Formula, Space group, Theory, net spin moment [μB/atom]
Ca2ZnN2, I4/mmm, r²SCAN, 0.0
TiNb3WOsB4, Pm, r²SCAN, 0.0
monoclinic SrZr4N5, #12, r²SCAN, 0.0
cubic Sc4Co7Ge6, #229, r²SCAN, 0.0
monoclinic La4Mn3O12, #14, r²SCAN, 0.0
hexagonal BaMo3Te3, #176, r²SCAN+rVV10, 0.0
orthorhombic CrHf2N4, #55, r²SCAN, 0.3
orthorhombic LaPdGa, #62, r²SCAN, 0.0
hexagonal Hf5Ti2Sn2N6, #187, r²SCAN, 0.0
Cs6RbSiAs7S15, P-1, r²SCAN+rVV10, 0.0
cubic PdAg3, #221, r²SCAN, 0.0
Ba4Sr4Ca4H5F19, P3m1, HSE06, 0.0
monoclinic LaBiOS2, -, r²SCAN+rVV10, 0.0
NaTiW3Si8N16, P-6m2, r²SCAN+rVV10, 0.0
CdZnIn4Se8, F-43m, r²SCAN+rVV10, 0.0
tetragonal Sr4PdO5, #87, r²SCAN, 0.0